Simulation summary

* Sc3HfCo4 (Pmmm), neutral Sc vacancy (8-fold site), 32-atom cell: WC electronic density of states near the Fermi level (within about 0.4 eV) 0.661 states/eV per atom, degree of spin polarisation around E_F 5.59 %, net spin magnetic moment per cell 2.516 μB, maximum spin magnetic moment on a single atom 0.341 μB
* Nb4Mo3Cr (P4/mmm): optB88-vdW electronic density of states near the Fermi level (within about 0.4 eV) 0.796 states/eV per atom